Simulation summary

Formula, Symmetry, System, Functional, Result
Zn5S2SeTe2, R3m, +1% strain applied along the [1-100] axis, DFT (r2SCAN), lowest optical-branch frequency at the BZ center (negative for an imaginary mode) 34.72 cm^-1
TiRuAl5, P4/mmm, -, DFT (r2SCAN), density ρ 4.205 g/cm³; mean nearest-neighbour (NN) spacing 2.575 Å; unit-cell parameter a 4.113 Å; lattice constant c 6.625 Å; mean bond length between the Ru site and its 8 nearest neighbours 2.474 Å
barium strontium hafnium oxide (BaSrHf2O6), R3, -, DFT-PBEsol, conduction-band effective mass 0.44 mₑ
AlInSbBi, Pmm2, -, DFT-PBEsol, lowest optical-branch frequency at the BZ center (negative for an imaginary mode) 34.77 cm^-1